Simulation summary

Crystal & Case & Functional & Remark & Bader charge of Kr [e] & Largest displacement of an atom of the glass [Å] & Strain energy of the glass [eV] & Strain energy that stays once the gas is removed [eV] \\
\hline
amorphous Al3O3N & one Kr atom, at one cell's bottleneck, centred 1.16 Å from the nearest atom of the undisturbed glass, closest contact Kr to Al 2.45 Å, at the transition state & r2SCAN+rVV10 & a learned potential made the glass; bonds of the glass change; the gas only turns or shifts at the saddle; a lower path may be missing & -0.07 & 1.59 & 4.45 & 1.05 \\